Compound; Space group; Method; dE_g/dP [meV/GPa]; Calculated ∂Eg/∂(ln V) [eV]; Calculated hydrostatic deformation potential of the lowest direct gap (dE/d ln V) [eV]; Volume scaling exponent of the magnetic moment; K [GPa]
bismuth nickel manganese oxide; R3, rhombohedral; r²SCAN+U; 21.7; -2.68; -2.80; 0.24; 123